| compound | space group | method | remark | highest Γ-point phonon frequency [1/cm] |
|---|---|---|---|---|
| hexagonal ScCuSn | P6_3mc | HISS | without LO-TO splitting | 267 |